Compound	Symmetry	Case	Method	Remark	Result
Mo2NbS10W2	-	atomically thin sheet	hybrid DFT (HSE06)	-	work function 6.09 eV
BiCaRh	Pnma	(010) surface plane, 7.0 Å film	DFT (r2SCAN)	-	DOS within ~0.2 eV of EF 0.687 states/eV per atom
pyroxene-type FeGeO3	-	(001) surface plane, 10.0 Å film	HSE12	doubtful: this k-mesh is coarse for a metal	conduction band minimum below the vacuum level 4.00 eV
GaIn2P2Sb	Cm	(010) surface plane, 8.4 Å film	SCAN+rVV10	-	VBM depth below vacuum 5.13 eV
Cu2GaPt5	Pbam	(100) surface plane, 8.1 Å film	DFT (PBEsol)	-	E_surf 2.14 J/m²
BaCu2P2	P4/nmm	-	DFT (r2SCAN)	-	cell volume per atom 18.2 A^3/atom
Ir2Mo	Pnma	(100) surface plane, 4.8 Å film	r²SCAN+SOC	doubtful: it includes the strain energy of another functional's geometry	E_surf 2.92 J/m²
Pd5AuCu2	I4/mmm	Ni substituting for Cu, 1 in 8	DFT (r2SCAN)	doubtful	total spin moment ms of the cell 2.105 μB
Au4Cu	I4/mmm	-	MACE-MPA-0 (machine-learned potential)	-	isotropic shear modulus μ (Hill approximation) 23.08 GPa; polycrystalline Young's modulus (Hill) 65.45 GPa; VRH Poisson's ratio 0.418; polycrystalline longitudinal sound velocity 3.129 km/s; vt (polycrystal) 1.175 km/s; Debye temperature from elastic constants 154.6 K
CuF3Tl	I4/mcm	(100) surface plane, 5.9 Å film	DFT-LDA	-	theoretical band gap 0.00 eV
VRuAg2	P4/nmm	-	DFT (PBEsol)	-	cell volume per atom 15.0 A^3/atom
K2OsBr6	C2/m	-	DFT (r2SCAN)	-	magnetization M 0.22 μ_B/atom
AlGaO8Sb2	Cm	-	TASK	-	average electron effective mass 0.37 m_0
Na2Nb2Se3S	P3m1	(11-20) surface, 7.0 Å film	WC	-	work function 3.59 eV
AuInZr	P6_3mc	(11-20) surface plane, 11.4 Å film	DFT (r2SCAN)	-	E_surf 1.64 J/m²
In5GaPSb5	Cm	Mg substituting for In (site 1 of 5), 1 in 15	hybrid DFT (HSE06)	-	ΔE_sub 0.22 eV